When the (101) face of tetragonal strontium trisulfide (space group P$\bar{4}$2$_{1}$m, #113) (S termination above Sr, from the bulk band edges) is calculated with DFT-HSE06, the ionization energy is 5.38 eV. When the (001) face of monoclinic iron(III) tantalate (space group P2/c, #13) (2 O termination above FeTa, from the bulk band edges) is calculated with r2SCAN+U, the ionization energy is 7.39 eV. We ran DFT-HSE06 on the (001) face of stannite copper magnesium tin sulfide (half a plane of Cu termination above 2 S, from the bulk band edges) and found that its ionization energy is 5.64 eV. We ran DFT-HSE06 on the (110) face of LiScSi$_{2}$O$_{6}$ pyroxene (space group C2/c, #15) (O termination above Sc, from the bulk band edges) and found that its ionization energy is 8.71 eV. We ran DFT-HSE06 on the (114) face of tetragonal Rb$_{2}$CoF$_{4}$ (space group I4/mmm, #139) (RbF termination above half a plane of F and Co, from the bulk band edges) and found that its ionization energy is 5.70 eV. We ran DFT-r2SCAN on the (110) face of orthorhombic HfSnO$_{4}$ (space group Cmmm, #65) (O termination above Hf, from the bulk band edges) and found that its ionization energy is 8.14 eV. When the (101) face of monoclinic Cs$_{3}$(HSeO$_{4}$)(SeO$_{4}$) (space group P2$_{1}$/m, #11) (2 O (out of SeO$_{2}$) termination above Cs, Se (out of SeO$_{2}$) and O, from the bulk band edges) is calculated with DFT-r2SCAN, the ionization energy is 6.98 eV. When the (021) face of orthorhombic cuprous oxide (space group Cmcm, #63) (half a plane of Cu termination above Cu and O, from the bulk band edges) is calculated with DFT-HSE06, the ionization energy is 5.64 eV. Experiment gives Cu2O (Pn-3m) an ionisation energy of 5.15 eV (photoemission threshold). When the (10-11) surface of La3YO6 (space group R-3) (ending in half a plane of Y over O, from the bulk band edges) is calculated with DFT-HSE06, the ionization energy is 4.67 eV. When the (11$\bar{2}$0) face of rhombohedral lanthanum ferrite (space group R$\bar{3}$c, #167) (2 O termination above O, from the bulk band edges) is calculated with r2SCAN+U, the ionization energy is 5.92 eV. When the (001) face of orthorhombic Rb$_{4}$Mg$_{3}$H$_{10}$ (space group Cmce, #64) (half a plane of H termination above Mg, from the bulk band edges) is calculated with DFT-HSE06, the ionization energy is 5.50 eV. We ran r2SCAN+U+rVV10 on the (001) surface of NaMo6Cl13 (space group P-1) (ending in Na over Cl, from the bulk band edges) and found that its ionization energy is 6.28 eV. When the (010) face of orthorhombic BaAu$_{2}$SnS$_{4}$ (space group C222$_{1}$, #20) (Ba termination above 2 S, from the bulk band edges) is calculated with DFT-HSE06, the ionization energy is 4.46 eV. When the (110) face of monoclinic Ca$_{2}$Sn$_{3}$O$_{8}$ (space group C2/m, #12) (O termination above O and Ca, from the bulk band edges) is calculated with DFT-HSE06, the ionization energy is 7.66 eV. When the (11$\bar{2}$0) face of trigonal NaTb(SO$_{4}$)$_{2}$·H$_{2}$O (space group P3$_{1}$21, #152) (2 O termination above 2 O and 2 O, from the bulk band edges) is calculated with DFT-HSE06 (remark: 4f levels left out), the ionization energy is 8.91 eV. We ran DFT-HSE06 on the (0001) face of trigonal Ca$_{3}$Cu$_{2}$Zn$_{2}$As$_{4}$ (space group P$\bar{3}$m1, #164) (Zn termination above As, from the bulk band edges) and found that its ionization energy is 3.88 eV.